First-principles data

GaSc3Se3Te3 in Pm / r2SCAN+rVV10 / hole mass (harmonic mean over directions): 0.539 m_e
AgCuHgGeSe4 in I-4, tetragonal, under biaxial strain of -0.5% in the (100) plane / PBEsol / lowest optical phonon at the zone centre (negative if imaginary): 23.95 cm⁻¹
tantalum germanide (TaGe) in Cmcm, orthorhombic / MS-B86bl / density of states within about 0.2 eV of the Fermi level: 0.572 states/eV per atom
Mg2Pt3Zn3 intermetallic in Amm2, orthorhombic / PBEsol / resistivity at 300 K: 6.6 μΩ cm
NbAu in P4/mmm / LDA / density of states within about 0.4 eV of the Fermi level: 0.890 states/eV per atom
Al5NP3As in Imm2, orthorhombic / GFN1-xTB (tight binding) / elastic Debye temperature: 435.3 K
Zn4SSe2Te in I-42m, tetragonal / r2SCAN / formation energy: -0.79 eV per atom
cobalt iron silicide (Co2FeSi) in Fm-3m, cubic, under uniaxial strain of -3.6% in the [001] direction, other dimensions fixed / PBEsol+DMFT / largest lasting moment of a d shell in the paramagnet: 2.447 μB / largest instantaneous moment of a d shell: 2.671 μB
CaZrGa intermetallic in P4/nmm, tetragonal / PET-MAD-S 1.6 (machine-learned potential) / bulk modulus: 52 GPa
Pt3Cu intermetallic in I4/mmm, tetragonal, fixed Co3Cu cell / HSE06 / density of states within about 0.2 eV of the Fermi level: 0.638 states/eV per atom / mean Fermi velocity: 4.993 10⁵ m/s
PdCu in R-3m / HSE06 / density of states within about 0.4 eV of the Fermi level: 0.385 states/eV per atom
Zr2Pd4HgAu intermetallic in Cmmm, orthorhombic / r2SCAN / density: 12.24 g/cm³ / mean distance to the nearest neighbour: 2.878 Å / lattice constant a: 5.814 Å / lattice constant b: 8.071 Å / lattice constant c: 5.816 Å / mean distance from Au to its 12 nearest neighbours: 2.886 Å
Au, under biaxial strain of -3% in the (111) plane / r2SCAN (remark: doubtful) / energy relative to the unstrained cell: 15.03 meV/atom
ZrPdIn in P63/mmc / HSE06 / bulk modulus: 125 GPa
La3LuO6 in P3m1, at 10 GPa / CHGNet 0.3.0 (machine-learned potential) / volume: 14.5 Å³ per atom
cesium rubidium potassium iodide (CsRbK2I4) in P2/m, monoclinic / HSE06 / mean electron effective mass: 0.35 electron masses
LaHg3Al intermetallic in I4mm, tetragonal, under biaxial strain of -1% in the (001) plane / r2SCAN+SOC / volume: 23.6 Å³ per atom
copper mercury scandium telluride (CuHg2ScTe4) in Cm, monoclinic / HISS / calculated band gap: 1.42 eV
BaMgAu2 intermetallic in R-3m, rhombohedral / HSE12s / density of states within about 0.2 eV of the Fermi level: 0.441 states/eV per atom / mean Fermi velocity: 6.987 10⁵ m/s
AsSe4SF in P1 / rVV10 / volume: 25.1 Å³ per atom
Re2Al in I4/mmm / HSE06 / volume: 14.1 Å³ per atom
magnesium molybdenum phosphide (Mg3MoP4) in Pmn21, orthorhombic, under uniaxial strain of +1% in the [100] direction, other dimensions fixed / r2SCAN (remark: without LO-TO splitting) / highest zone-center phonon frequency: 423 cm⁻¹
vanadium niobium boride (V4NbB4) in I4/m, tetragonal / PET-OMat-S (machine-learned potential) / lowest optical phonon at the zone centre (negative if imaginary): 171.6 cm⁻¹
TaRh5 in P-62m / PBEsol / resistivity at 300 K: 29.0 μΩ cm
Zr3Si4C7 in R3m, rhombohedral / r2SCAN / calculated smallest direct gap: 1.123 eV
CsLuGaF7 in Amm2 / PBEsol / formation energy: -3.19 eV per atom
ZrSn2Se4Te2 in P3m1, trigonal, +1.5% (0001) biaxial strain, out-of-plane dimension fixed / r2SCAN+D3(BJ) / lowest optical phonon at the zone centre (negative if imaginary): 15.45 cm⁻¹
V2AlC MAX phase in P63/mmc, +4.5% uniaxial strain along [1-100] / r2SCAN (remark: without LO-TO splitting) / highest zone-center phonon frequency: 705 cm⁻¹
Ga6AsSb5 in Pmm2, orthorhombic / r2SCAN / lowest optical phonon at the zone centre (negative if imaginary): 46.23 cm⁻¹ / mean lattice thermal conductivity at 300 K: 21.93 W/(m K) / mean lattice thermal conductivity at 300 K with a single isotope of each element: 22.31 W/(m K)
GaB4P4Sb in I-4 / PBEsol / elastic constant C13: 78.67 GPa / elastic constant C33: 250.7 GPa / elastic constant C44: 133.8 GPa / Poisson's ratio (Hill average): 0.175 / Vickers hardness (empirical estimate): 16.84 GPa / longitudinal speed of sound in a polycrystal: 8.184 km/s
SnGe3S2Se2 in R3m, rhombohedral, under biaxial strain of -1.5% in the (0001) plane / PET-OMat-S (machine-learned potential) / energy relative to the unstrained cell: 1.845 meV/atom / mean in-plane stress, positive in tension: -0.804 GPa
barium calcium strontium fluoride (Ba2CaSr3F6) in C2/m, monoclinic / r2SCAN / density of states within about 0.4 eV of the Fermi level: 0.378 states/eV per atom / highest zone-centre vibration of the computed cell: 308.9 cm⁻¹ / energy of mixing from BaSrF2 and CaSrF2 in the R-3m structure: 3.698 meV/atom